| Crystal | System | Theory | Remark | Result |
|---|---|---|---|---|
| amorphous Al2O3 with 7.2 F per nm² | C atom (bonded to O and 2 C; one of 2 alike) of intact adsorbed acetylacetone (enol), coverage 0.90 per nm² | r2SCAN ΔSCF on r2SCAN+rVV10 geometries | not checked against measurements; one small patch, and a learned potential made the glass; the surface is metastable, as it has a lower form; less sure, as electrons probably drifted into a level that the hole pulls down | ΔBE of C 1s with respect to C bonded to O and 2 C in isolated acetylacetone (C-O 1.25 Å, C-C 1.43 to 1.50 Å) 1.07 eV; final-state (screening) part of the C 1s shift (relative to C bonded to O and 2 C in gaseous Hacac, C-O 1.25 Å, C-C 1.43 to 1.50 Å) -0.92 eV |
| clean, distorted cubic TaN(100) surface | C atom (bonded to H and 2 C, and to Ta of the surface; C-C 1.45 to 1.46 Å, C-surface Ta 2.36 Å; one of 2 alike) of intact adsorbed CoCp2, 0.65 nm⁻² coverage | r2SCAN ΔSCF on r2SCAN+rVV10 geometries | not checked against measurements; the thin slab distorts; the surface is metastable, as it has a lower form; partly dissociated, with a bond stretched by over 18%; the slab is probably too thin, so it may be 0.4 eV off | C 1s BE shift from C with 4 bonded H neighbors in CH4 vapor (WF of the adsorbate-free surface added) -3.49 eV; carbon 1s chemical shift (initial-state part, relative to carbon bonded to 4 H in CH4 vapour, after adding the work function of the surface without adsorbates) 0.37 eV; final-state (FS) term of the C 1s CLS (ref. C bound to 4 H in CH4 gas, adsorbate-free surface WF added) -3.86 eV |
| W(110)-(2×1)-O (θ = 1/2, 3-fold hollow sites) | C atom (in C2H5Zn; bonded to 2 H, C and Zn) of the adsorbed product of the step ZnEt2 → ZnEt* + Et*, 0.88 nm⁻² coverage | r2SCAN ΔSCF on r2SCAN+rVV10 geometries | not checked against measurements; the product may have lower forms | core-level C 1s binding-energy shift (relative to C bonded to 2 H, C and Zn in gaseous ZnEt2, after adding the adsorbate-free surface's work function) -1.23 eV; initial-state part of the C 1s shift (relative to C bonded to 2 H, C and Zn in gaseous ZnEt2, after adding the adsorbate-free surface's work function) 0.77 eV; final-state (screening) part of the C 1s shift (relative to C bonded to 2 H, C and Zn in gaseous ZnEt2, after adding the adsorbate-free surface's work function) -2.00 eV |
| OH-terminated α-cristobalite SiO2(101) bearing 4.9 single Si–OH groups per square nanometer | C atom (in C5H12CuNO; bonded to 2 H, N and C) of the adsorbed product of the step O-H* + Cu(dmap)2 → O-Cu(dmap)* + Hdmap (dmap = 1-dimethylamino-2-propoxo), 0.61 nm⁻² coverage | r2SCAN ΔSCF on r2SCAN+rVV10 geometries | not checked against measurements; the product may have lower forms | ΔBE(C 1s) vs. gas-phase CH4 (reference C bonded to 4 H) 1.12 eV; C 1s BE shift, initial-state part (reference: C bonded to 4 H in gas-phase CH4) 2.76 eV; C 1s final-state shift (screening part only) vs. C bonded to 4 H in CH4(g) -1.64 eV |
| hydroxylated monoclinic HfO2(-111), with 2.3 terminal OH and 2.3 bridging OH per nm² | C atom (in C5HF6O2; bonded to 3 F and C; one of 2 alike) of reacted hexafluoroacetylacetone (enol) (split into C5HF6O2 (on Hf) and H (on O)), coverage 0.76 per nm² | HSE06 ΔSCF on r2SCAN+rVV10 geometries | not checked against measurements; other products may be lower | core-level C 1s binding-energy shift relative to C bonded to 3 F and C in gaseous Hhfac, a mean over 2 such atoms -1.35 eV |
| gaseous trimethylaluminium (AlMe3) | C atom (bonded to 3 H and Al; one of 3 alike), isolated, in vacuum | all-electron r2SCAN ΔSCF on r2SCAN+rVV10 geometries | its lab check passed, but lacked some of these elements | ΔBE(C 1s) vs. gas-phase CH4 (reference C bonded to 4 H) -1.40 eV |
| bare monoclinic-phase ZrO2 (-111) substrate | C atom (bonded to 2 H, C and Ga; C-C 1.53 Å, C-Ga 1.99 Å) of intact adsorbed GaEt3, 0.75 nm⁻² coverage | r2SCAN ΔSCF on r2SCAN+rVV10 geometries | not checked against measurements | ΔBE(C 1s) relative to C bonded to 2 H, C and Ga in gaseous GaEt3 -1.28 eV; initial-state contribution to the C 1s core-level shift relative to C bonded to 2 H, C and Ga in gas-phase GaEt3 -0.26 eV; final-state (screening) part of the C 1s shift (relative to C bonded to 2 H, C and Ga in gaseous GaEt3) -1.02 eV |
| clean Ru(0001) | C atom (bonded to H, O and 2 C; one of 4 alike) of intact adsorbed Ti(OiPr)4, 0.63 nm⁻² coverage | RPBE ΔSCF on r2SCAN+rVV10 geometries | not checked against measurements | core-level C 1s binding-energy shift (relative to C bonded to H, O and 2 C in gaseous Ti(OiPr)4, after adding the adsorbate-free surface's work function) -0.66 eV |